Calculated properties

Task: estimate the DFT (r2SCAN) result for the (10-1) Al4B11Be5KO28 surface in P2 (remark: perhaps lowered by a distortion).
Answer: surface energy 1.4 J/m2